compound; space group; system; method; mean of the two principal surface stresses (tension positive) [N/m]
ordered Cd0.5Zn0.5Te; R3m; (11-20) facet, terminated by CdZnTe2 over CdZnTe2; r²SCAN+rVV10; 0.4